## an O vacancy with added F near the interface of SiO2 on the polar faces of 4H-SiC, 0.7 Å into the amorphous SiO2 from interface 2, the C face, (000-1), of 4H-SiC against SiO2
r2SCAN results
remark: one site in one model; one charge is only metastable; its depth differs with its charge; the same calculation in HSE06 missed its lab check
transition level above valence band of 4H-SiC (+1/0): -0.48 eV